Computed values

Crystal	Case	Method	Shortest bond from adsorbate N to surface W [Å]
ZrCp(NMe2)3 adsorbed on bare W(110)	0.88 intact molecules per nm²	rev-vdW-DF2	2.26